First-principles data

Task: estimate the PET-OMat-S (machine-learned potential) result for Ag substituting for Si in NiSi2 in Fm-3m (1 in 16).
Answer: substitution energy 0.68 eV

Q: What does HSE12 give for HfRuNiZn in Pmmm?
A: The bulk elastic modulus is 183 GPa.

Q: What does MVS give for a neutral native N interstitial (N$_\text{i}$) in YWN$_3$ in Pmc2$_1$, orthorhombic (supercell size: 30 atoms)?
A: The total spin moment per cell is 1 Bohr magnetons and the maximum site-projected spin moment is 0.309 Bohr magnetons.

Q: What does PBEsol+D3(BJ) give for InBPSb in P3m1, trigonal?
A: The average volume per atom is 20.7 A^3/atom.

Q: What does WC give for GaPTe$_2$Se$_2$ in P1, triclinic (remark: doubtful: it relaxed to a cell whose proportions differ from the given one's by over 8%)?
A: The m$_h$* (harmonic average over directions) is 0.238 m_e.

Q: What does HSE06 hybrid DFT give for a (100)-oriented surface of YPdBC in P4/nmm, tetragonal (7.4 Å thick)?
A: The calculated VBM–CBM gap is 0.00 eV.

Q: What does r2SCAN meta-GGA give for a (101)-oriented surface of Mn$_2$FeB$_2$ in P4/mbm, tetragonal (6.4 Å thick)?
A: The DOS within ~0.2 eV of E$_F$ is 0.543 states/eV per atom, the spin polarization P close to the Fermi level is -5.78 % and the maximum site-projected spin moment is 3.579 Bohr magnetons.

Q: What does r2SCAN meta-GGA give for a (100)-oriented surface of SrLa$_7$ in Immm, orthorhombic (5.5 Å thick) (remark: doubtful)?
A: The DOS within ~0.2 eV of E$_F$ is 1.472 states/eV per atom.

Q: What does optPBE-vdW give for Ge substituting for N in CsNO2 in P3121 (16.7% Ge)?
A: The total spin moment per cell is 1 Bohr magnetons and the maximum site-projected spin moment is 0.224 Bohr magnetons.

Task: estimate the rMS-RPBEl result for Ti replacing Zr (TiZr) in Zr$_2$Ni$_2$Au in P4/mbm, tetragonal (site fraction 1/12) (remark: doubtful: it includes the strain energy of another functional's geometry).
Answer: substitution energy 0.39 eV

Q: What does GGA-PBEsol give for the (0001) surface of Cr3Fe in R-3m (4.8 Å film)?
A: The DOS within ~0.2 eV of E$_F$ is 1.097 states/eV per atom, the spin polarization P close to the Fermi level is -14.63 % and the maximum site-projected spin moment is 2.424 Bohr magnetons.

Q: What does DFT-LDA give for a neutral In vacancy (VIn) (site 4 of 4) in Mg$_2$In$_9$Sn in P4/mmm, tetragonal (pure-element reservoirs, 24-atom supercell) (remark: doubtful: it includes the strain energy of another functional's geometry)?
A: The energy of formation is 0.60 eV.

Task: estimate the GGA-PBEsol result for a (111)-oriented surface of Y$_6$In$_2$N in Fm$\bar{3}$m, cubic (11.1 Å thick).
Answer: surface energy σ 1.13 J m⁻²

Q: What does MACE-MPA-0 (machine-learned potential) give for neutral N on the C site (NC) (site 2 of 3) in Hf$_8$C$_4$N$_3$ in C2/m, monoclinic (pure-element reservoirs, 30-atom supercell)?
A: The energy of formation is -1.60 eV.

Task: estimate the HLE17 result for Ag$_2$HgGeS$_2$Te$_2$ in Fmm2, orthorhombic.
Answer: DOS within ~0.4 eV of E$_F$ 0.095 states/eV per atom

Q: What does GGA-PBEsol give for a (11$\bar{2}$0)-oriented surface of CaTiSb$_2$ in R3m, rhombohedral (4.0 Å thick)?
A: The calculated min. direct gap is 0.399 eV.